Calculated properties

Formula & System & Functional & Remark & Result \\
\hline
Cu4/H-Si(110), with one H on every top Si atom & lowest-energy 3D or upright configuration & r²SCAN+rVV10 & - & minimum intra-cluster Cu-Cu bond length 2.30 Å; shortest interatomic distance to H in the surface 1.60 Å; cluster net charge from Bader analysis -0.10 e; Hirshfeld-partitioned net spin moment on the supported cluster 0.0 Bohr magnetons; cluster/support interaction energy with the isolated cluster kept at its adsorbed geometry (positive for attraction) 3.21 eV \\
adsorbed Cu cluster of 2 atoms on alpha-cristobalite SiO$_2$ (101) having 4.9 Si-CH$_3$ terminations per nm² & energetically preferred flat adsorption geometry & r²SCAN+rVV10 & - & minimum intra-cluster Cu-Cu bond length 2.19 Å; shortest interatomic distance to H in the surface 1.88 Å; cluster net charge from Bader analysis 0.04 e; Hirshfeld-partitioned net spin moment on the supported cluster 0.0 Bohr magnetons; cluster/support interaction energy with the isolated cluster kept at its adsorbed geometry (positive for attraction) 0.75 eV \\
3-atom Cu cluster on bare Si0.5Ge0.5(100), with buckled dimers (p(2×2)) & lowest-energy 3D or upright configuration & r²SCAN+rVV10 & may include a change of the surface itself; an atom lies within the surface & minimum intra-cluster Cu-Cu bond length 2.43 Å; shortest interatomic distance to Si in the surface 2.26 Å; cluster net charge from Bader analysis 0.05 e; Hirshfeld-partitioned net spin moment on the supported cluster 0.0 Bohr magnetons; cluster/support interaction energy with the isolated cluster kept at its adsorbed geometry (positive for attraction) 6.99 eV \\
a 5-atom Cu cluster on monolayer WSe2 & lowest heaped or upright form & r²SCAN+rVV10 & - & minimum intra-cluster Cu-Cu bond length 2.30 Å; shortest interatomic distance to Se in the surface 2.29 Å; cluster net charge from Bader analysis 0.24 e; Hirshfeld-partitioned net spin moment on the supported cluster 0.7 Bohr magnetons; cluster/support interaction energy with the isolated cluster kept at its adsorbed geometry (positive for attraction) 2.69 eV \\
a 2-atom Cu cluster on bare hexagonal La2O3(0001) & lowest heaped or upright form & r²SCAN+rVV10 & - & minimum intra-cluster Cu-Cu bond length 2.20 Å; shortest interatomic distance to O in the surface 1.85 Å; cluster net charge from Bader analysis -0.06 e; Hirshfeld-partitioned net spin moment on the supported cluster 0.0 Bohr magnetons; cluster/support interaction energy with the isolated cluster kept at its adsorbed geometry (positive for attraction) 1.91 eV \\
5-atom copper cluster adsorbed on θ-TaN(0001) whose next N sites are all filled by NH & lowest-energy 3D or upright configuration & GGA-PBEsol & an idealized termination & minimum intra-cluster Cu-Cu bond length 2.29 Å; shortest interatomic distance to N in the surface 2.02 Å; cluster net charge from Bader analysis 0.44 e; Hirshfeld-partitioned net spin moment on the supported cluster 0.0 Bohr magnetons; cluster/support interaction energy with the isolated cluster kept at its adsorbed geometry (positive for attraction) 2.75 eV \\
a 3-atom Cu cluster on fluorinated α-Al2O3(0001), with 15.3 bridging F per nm² & lowest flat-lying form & r²SCAN+rVV10 & - & minimum intra-cluster Cu-Cu bond length 2.23 Å; shortest interatomic distance to F in the surface 2.72 Å; cluster net charge from Bader analysis 0.08 e; Hirshfeld-partitioned net spin moment on the supported cluster 0.9 Bohr magnetons; cluster/support interaction energy with the isolated cluster kept at its adsorbed geometry (positive for attraction) 0.33 eV \\
a 2-atom Cu cluster on bare Ge(100), with buckled dimers (p(2×2)) & lowest heaped or upright form & r²SCAN+rVV10 & an atom lies within the surface & minimum intra-cluster Cu-Cu bond length 2.53 Å; shortest interatomic distance to Ge in the surface 2.41 Å; cluster net charge from Bader analysis 0.20 e; Hirshfeld-partitioned net spin moment on the supported cluster 0.0 Bohr magnetons; cluster/support interaction energy with the isolated cluster kept at its adsorbed geometry (positive for attraction) 4.49 eV \\
5-atom copper nucleus on the clean TiN(100) surface & energetically preferred flat adsorption geometry & r²SCAN+rVV10 & the flat form isn't level & minimum intra-cluster Cu-Cu bond length 2.33 Å; shortest interatomic distance to N in the surface 1.93 Å; cluster net charge from Bader analysis -0.41 e; Hirshfeld-partitioned net spin moment on the supported cluster 0.0 Bohr magnetons; cluster/support interaction energy with the isolated cluster kept at its adsorbed geometry (positive for attraction) 5.45 eV \\
Cu_4 cluster on the clean W-terminated WC(0001) surface & lowest-energy 3D or upright configuration & r²SCAN+rVV10 & - & minimum intra-cluster Cu-Cu bond length 2.38 Å; shortest interatomic distance to W in the surface 2.50 Å; cluster net charge from Bader analysis -0.72 e; Hirshfeld-partitioned net spin moment on the supported cluster 0.0 Bohr magnetons; cluster/support interaction energy with the isolated cluster kept at its adsorbed geometry (positive for attraction) 9.11 eV \\
Cu_5 on β-Mo$_2$N-structured tetragonal W$_2$N(001), bare surface & lowest-energy 3D or upright configuration & GGA-PBEsol & the surface is metastable, as it has a lower form & minimum intra-cluster Cu-Cu bond length 2.32 Å; shortest interatomic distance to N in the surface 2.01 Å; cluster net charge from Bader analysis -0.19 e; Hirshfeld-partitioned net spin moment on the supported cluster 0.0 Bohr magnetons; cluster/support interaction energy with the isolated cluster kept at its adsorbed geometry (positive for attraction) 7.66 eV \\
copper cluster (n = 5) on a bare monoclinic-phase ZrO$_2$(-111) substrate & lowest-energy 3D or upright configuration & r²SCAN+rVV10 & - & minimum intra-cluster Cu-Cu bond length 2.25 Å; shortest interatomic distance to O in the surface 1.86 Å; cluster net charge from Bader analysis 0.19 e; Hirshfeld-partitioned net spin moment on the supported cluster 0.7 Bohr magnetons; cluster/support interaction energy with the isolated cluster kept at its adsorbed geometry (positive for attraction) 5.12 eV \\
6-atom Cu cluster on the Ta(110) surface & lowest-energy 3D or upright configuration & r²SCAN+rVV10 & - & minimum intra-cluster Cu-Cu bond length 2.35 Å; shortest interatomic distance to Ta in the surface 2.52 Å; cluster net charge from Bader analysis -1.98 e; Hirshfeld-partitioned net spin moment on the supported cluster 0.0 Bohr magnetons; cluster/support interaction energy with the isolated cluster kept at its adsorbed geometry (positive for attraction) 13.66 eV \\
3-atom Cu nanocluster on the (0001) face of 4H-SiC, with one hydrogen atom bound to each outermost silicon atom & energetically preferred flat adsorption geometry & r²SCAN+rVV10 & - & minimum intra-cluster Cu-Cu bond length 2.27 Å; shortest interatomic distance to H in the surface 1.51 Å; cluster net charge from Bader analysis -0.03 e; Hirshfeld-partitioned net spin moment on the supported cluster 0.5 Bohr magnetons; cluster/support interaction energy with the isolated cluster kept at its adsorbed geometry (positive for attraction) 1.42 eV \\
Cu_5 adsorbed on the (2×2) O(hcp)/Ru(0001) surface at 0.25 ML O coverage & energetically preferred flat adsorption geometry & r²SCAN+rVV10 & the slab's magnetism may be an artefact & minimum intra-cluster Cu-Cu bond length 2.38 Å; shortest interatomic distance to O in the surface 2.00 Å; cluster net charge from Bader analysis 0.91 e; Hirshfeld-partitioned net spin moment on the supported cluster 0.0 Bohr magnetons; cluster/support interaction energy with the isolated cluster kept at its adsorbed geometry (positive for attraction) 8.99 eV \\
a 6-atom Cu cluster on monolayer 1T-SnS2 & lowest flat-lying form & r²SCAN+rVV10 & the flat form isn't level & minimum intra-cluster Cu-Cu bond length 2.32 Å; shortest interatomic distance to S in the surface 2.16 Å; cluster net charge from Bader analysis 1.49 e; Hirshfeld-partitioned net spin moment on the supported cluster 0.0 Bohr magnetons; cluster/support interaction energy with the isolated cluster kept at its adsorbed geometry (positive for attraction) 6.66 eV \\
a 5-atom Cu cluster on Al(111) & lowest flat-lying form & r²SCAN+rVV10 & - & minimum intra-cluster Cu-Cu bond length 2.45 Å; shortest interatomic distance to Al in the surface 2.38 Å; Hirshfeld-partitioned net spin moment on the supported cluster 0.0 Bohr magnetons; cluster/support interaction energy with the isolated cluster kept at its adsorbed geometry (positive for attraction) 9.21 eV \\
a 5-atom Cu cluster on bare TaC(100) & lowest heaped or upright form & r²SCAN+rVV10 & - & minimum intra-cluster Cu-Cu bond length 2.36 Å; shortest interatomic distance to C in the surface 1.93 Å; cluster net charge from Bader analysis -0.12 e; Hirshfeld-partitioned net spin moment on the supported cluster 0.0 Bohr magnetons; cluster/support interaction energy with the isolated cluster kept at its adsorbed geometry (positive for attraction) 8.37 eV \\
a 5-atom Cu cluster on Cu(100) & lowest heaped or upright form & r²SCAN+rVV10 & - & minimum intra-cluster Cu-Cu bond length 2.38 Å; shortest interatomic distance to Cu in the surface 2.43 Å; cluster net charge from Bader analysis -0.02 e; Hirshfeld-partitioned net spin moment on the supported cluster 0.0 Bohr magnetons; cluster/support interaction energy with the isolated cluster kept at its adsorbed geometry (positive for attraction) 9.51 eV \\
6-atom copper nucleus on the clean InP(110) surface & lowest-energy 3D or upright configuration & r²SCAN+rVV10 & may include a change of the surface itself; an atom lies within the surface & minimum intra-cluster Cu-Cu bond length 2.30 Å; shortest interatomic distance to P in the surface 2.16 Å; cluster net charge from Bader analysis 0.50 e; Hirshfeld-partitioned net spin moment on the supported cluster 0.0 Bohr magnetons; cluster/support interaction energy with the isolated cluster kept at its adsorbed geometry (positive for attraction) 9.90 eV \\
4-atom copper nucleus on the clean AlN(10-10) surface & lowest-energy 3D or upright configuration & r²SCAN+rVV10 & - & minimum intra-cluster Cu-Cu bond length 2.30 Å; shortest interatomic distance to N in the surface 1.87 Å; cluster net charge from Bader analysis -0.22 e; Hirshfeld-partitioned net spin moment on the supported cluster 0.0 Bohr magnetons; cluster/support interaction energy with the isolated cluster kept at its adsorbed geometry (positive for attraction) 5.87 eV \\
4-atom Cu nanocluster on a bare rutile TiO$_2$(110) support & lowest-energy 3D or upright configuration & r²SCAN+rVV10 & depends on the slab's thickness & minimum intra-cluster Cu-Cu bond length 2.32 Å; shortest interatomic distance to O in the surface 1.92 Å; cluster net charge from Bader analysis 1.45 e; Hirshfeld-partitioned net spin moment on the supported cluster 0.0 Bohr magnetons; cluster/support interaction energy with the isolated cluster kept at its adsorbed geometry (positive for attraction) 4.37 eV \\
3-atom Cu cluster on bare C54-TiSi2(001) & lowest-energy structure found, surface reactions included & r²SCAN+rVV10 & may include a change of the surface itself; it reacts with the surface, and a lower structure may well be missing; the thin slab distorts; the surface is metastable, as it has a lower form & minimum intra-cluster Cu-Cu bond length 2.37 Å; shortest interatomic distance to Si in the surface 2.23 Å; cluster net charge from Bader analysis -1.29 e; Hirshfeld-partitioned net spin moment on the supported cluster 0.0 Bohr magnetons; cluster/support interaction energy with the isolated cluster kept at its adsorbed geometry (positive for attraction) 8.80 eV \\